the reaction Al(CH3)Cl* → Al(CH3)* + Cl* on Mo(111) by r2SCAN+rVV10//rev-vdW-DF2 (remark: the same calculation in rev-vdW-DF2 missed its lab check) → forward barrier Ea,fwd, referenced to the adsorbed reactant 0.24 eV
elementary step BHOC(CH3)(CHC(CH3)(O))(ads) → acac(ads) + BH(ads) on the Ru(10-11) surface, acac: acetylacetonate by r2SCAN+rVV10//rev-vdW-DF2 (remark: the same calculation in rev-vdW-DF2 missed its lab check; a lower path, on which other bonds change too, may exist; the barrier may be too low, as DFT didn't follow the whole path) → forward barrier Ea,fwd, referenced to the adsorbed reactant 1.05 eV
the reaction Al(acac)(CH3)2* → Al(CH3)2* + acac* on Rh(211), acac: acetylacetonate by r2SCAN+rVV10//rev-vdW-DF2 (remark: the same calculation in rev-vdW-DF2 missed its lab check; only an estimate, as no saddle converged; the slab's lower magnetic state isn't used) → forward barrier Ea,fwd, referenced to the adsorbed reactant 0.72 eV, transition-state energy relative to the gas-phase reactant -2.11 eV
CH2CCH* dissociation to CH2CC* + H* at the (211) surface of iridium by optB88-vdW//rev-vdW-DF2 (remark: the same calculation in rev-vdW-DF2 missed its lab check) → forward barrier Ea,fwd, referenced to the adsorbed reactant 0.53 eV